crystal  space group  case  theory  remark  result
indium(II) telluride (InTe)  R3m, rhombohedral  arsenic substituting for tellurium, site 3a at 0 0 0.49  DD-RSH-CAM  -  (0/-) thermodynamic transition level above the valence band edge 0.03 eV; (0/-) thermodynamic transition level below the conduction band edge 1.22 eV
KNa2BO3  Pmmn  interstitial H  hybrid DFT (HSE06)  -  (+/-) thermodynamic transition level above the valence band edge 3.09 eV; (+/-) thermodynamic transition level below the conduction band edge 1.58 eV
P-copper(I) tetrathiomolybdate  -  thulium substituting for copper  r2SCAN+rVV10 with HSE06 band edges  further charges may be stable; 4f levels left out  (2+/+) thermodynamic transition level above the valence band edge 0.65 eV; (2+/+) thermodynamic transition level below the conduction band edge 1.17 eV; (+/0) thermodynamic transition level above the valence band edge 1.46 eV; (+/0) thermodynamic transition level below the conduction band edge 0.37 eV
B-ditantalum pentoxide  C2/c, monoclinic  ruthenium substituting for tantalum  hybrid DFT (HSE06)  -  (3+/2+) thermodynamic transition level above the valence band edge 0.41 eV; (3+/2+) thermodynamic transition level below the conduction band edge 4.29 eV; (2+/+) thermodynamic transition level above the valence band edge 0.72 eV; (2+/+) thermodynamic transition level below the conduction band edge 3.98 eV; (+/0) thermodynamic transition level above the valence band edge 1.01 eV; (+/0) thermodynamic transition level below the conduction band edge 3.69 eV
Mg3TeSe2  Cc  F on Se's site, site 4a at 0.39 0.25 0.63  r2SCAN+rVV10 with HSE06 band edges  -  (+/0) thermodynamic transition level above the valence band edge 2.44 eV; (+/0) thermodynamic transition level below the conduction band edge 0.81 eV; (0/-) thermodynamic transition level above the valence band edge 2.59 eV; (0/-) thermodynamic transition level below the conduction band edge 0.65 eV
antimonselite (diantimony triselenide)  -  antimony self-interstitial  DD-RSH-CAM  -  (3+/+) thermodynamic transition level above the valence band edge 0.59 eV; (3+/+) thermodynamic transition level below the conduction band edge 0.79 eV; (+/-) thermodynamic transition level above the valence band edge 1.08 eV; (+/-) thermodynamic transition level below the conduction band edge 0.30 eV
Ba₄Zr₃O₁₀  I4/mmm, tetragonal  nitrogen substituting for oxygen, site 4c at 0 0.5 0  r2SCAN with HSE06 band edges  further charges may be stable  (3+/2+) thermodynamic transition level above the valence band edge 1.33 eV; (3+/2+) thermodynamic transition level below the conduction band edge 3.36 eV; (2+/0) thermodynamic transition level above the valence band edge 1.53 eV; (2+/0) thermodynamic transition level below the conduction band edge 3.15 eV; (0/-) thermodynamic transition level above the valence band edge 1.98 eV; (0/-) thermodynamic transition level below the conduction band edge 2.71 eV
Sc2TeSe2  Immm  Se vacancy  DD-RSH-CAM  further charges may be stable  (2+/0) thermodynamic transition level above the valence band edge 1.23 eV; (2+/0) thermodynamic transition level below the conduction band edge 0.28 eV